Calculated properties

tetragonal Ca2TaSnO6 (space group #123), at the lattice parameters of Sr2TaSnO6 by DFT (PBE) (remark: doubtful) -> average DOS within approximately ±0.2 eV of the Fermi level 0.123 states/eV per atom
hexagonal HfVN2 (space group #187) by DFT (LDA) -> average DOS within approximately ±0.2 eV of the Fermi level 0.639 states/eV per atom, mean carrier speed at the Fermi energy 3.613 10⁵ m/s